4H-SiC, vanadium dopant on a silicon site, 4H polytype, quasi-cubic (k) Si site, charge +1, no free-carrier scattering, 1e20 defects/cm³ by HSE06 (partly with r2SCAN force constants) + T-matrix and Boltzmann transport (remark: the same calculation in r2SCAN missed its lab check on dopants that give free carriers; the defect's scattering is probably a little low; from a small supercell, whose images affect the defect strongly) → mean phonon-defect scattering rate from the force-constant change alone (2 THz) 0.13 ns⁻¹, mean phonon-defect scattering rate from the force-constant change alone (3 THz) 0.63 ns⁻¹, mean phonon-defect scattering rate from the force-constant change alone (4 THz) 1.9 ns⁻¹, mean phonon-defect scattering rate from the force-constant change alone (6 THz) 9.3 ns⁻¹, mean phonon-defect scattering rate from the force-constant change alone (8 THz) 43 ns⁻¹, mean phonon-defect scattering rate from the force-constant change alone (12 THz) 31 ns⁻¹
sapphire (Al2O3), Li(Al) center, charge -2, no free-carrier scattering, 1e20 defects/cm³ by PBEsol (partly with r2SCAN force constants) + T-matrix and Boltzmann transport (remark: the same calculation in r2SCAN missed its lab check on dopants that give free carriers; the defect's scattering is probably a little low) → mean phonon-defect scattering rate from the force-constant change alone (2 THz) 0.31 ns⁻¹, mean phonon-defect scattering rate from the force-constant change alone (3 THz) 1.6 ns⁻¹, mean phonon-defect scattering rate from the force-constant change alone (4 THz) 7.9 ns⁻¹, mean phonon-defect scattering rate from the force-constant change alone (6 THz) 110 ns⁻¹, mean phonon-defect scattering rate from the force-constant change alone (8 THz) 110 ns⁻¹, mean phonon-defect scattering rate from the force-constant change alone (12 THz) 150 ns⁻¹
beta-Ga2O3 (C2/m), As on O's site, threefold (two tetrahedral Ga neighbors) O site, charge +1, no free-carrier scattering, 1e20 defects/cm³ by r2SCAN + T-matrix and Boltzmann transport (remark: this method missed its lab check on dopants that give free carriers; the defect's scattering is probably a little low) → mean phonon-defect scattering rate from the force-constant change alone (1.5 THz) 3.3 ns⁻¹, mean phonon-defect scattering rate from the force-constant change alone (2 THz) 68 ns⁻¹, mean phonon-defect scattering rate from the force-constant change alone (3 THz) 98 ns⁻¹, mean phonon-defect scattering rate from the force-constant change alone (4 THz) 120 ns⁻¹, mean phonon-defect scattering rate from the force-constant change alone (6 THz) 110 ns⁻¹
zincblende GaAs (#216), Co(Ga) center, charge -1, 3 unpaired electrons, no free-carrier scattering, 1e20 defects/cm³ by PBEsol (partly with r2SCAN force constants) + T-matrix and Boltzmann transport (remark: the same calculation in r2SCAN missed its lab check on dopants that give free carriers; the defect's scattering is probably a little low; leaves out scattering by the defect's spin or reorientation; the change in the bonds probably reaches beyond the atoms calculated) → mean phonon-defect scattering rate from the force-constant change alone (0.5 THz) 0.0092 ns⁻¹, mean phonon-defect scattering rate from the force-constant change alone (1 THz) 0.19 ns⁻¹, mean phonon-defect scattering rate from the force-constant change alone (1.5 THz) 1.6 ns⁻¹, mean phonon-defect scattering rate from the force-constant change alone (2 THz) 10 ns⁻¹, mean phonon-defect scattering rate from the force-constant change alone (3 THz) 11 ns⁻¹, mean phonon-defect scattering rate from the force-constant change alone (4 THz) 2.1 ns⁻¹